Simulation summary

## a Σ13(510) grain boundary in Mo with C in hole 1
DFT-r2SCAN results
segregation energy per defect: -2.39 eV
boundary energy: 0.442 J/m²
excess volume: 0.334 Å
specific resistance: 0.8557 fΩ m²

## Σ3 twist (110) grain boundary in Mo with O in hole 1 and O in hole 2 and its tight atom taken out, in a 3-fold cell
PET-MAD (a learned potential) results
segregation energy per defect: -1.42 eV
boundary energy: 0.274 J/m²
excess volume: 0.374 Å

## Cu Σ19(116) GB (2× supercell) with C segregated interstitially to sites 1 and 3 and substitutionally to the large-volume site
PET-MAD (a learned potential, grain ang: 15, relaxed ang: 11) results
segregation energy per defect: -0.575 eV
excess volume: 0.492 Å

## Mo Σ13(320) GB with segregated S (interstitial site 1 and the tight substitutional site) and a host vacancy (loose site)
PET-MAD (a learned potential) results
segregation energy per defect: -2.12 eV
boundary energy: 0.0331 J/m²
excess volume: 0.903 Å